Calculated properties

| formula | system | theory | nuclear quadrupole coupling constant of ¹⁷O [MHz] | spin density integrated over the atom's Voronoi cell [electrons] |
|---|---|---|---|---|
| monoclinic hafnium oxide | La replacing Hf adjacent to W replacing Hf (LaHf–WHf), charge -2, spin 3/2, about C1 symmetry, nucleus: O with 1 Hf at 2.02 Å, 1 W at 2.03 Å and 1 La at 2.24 Å, 2.03 Å from the atom with the most spin | r2SCAN on HSE06 geometries | -2.69 | 0.107 |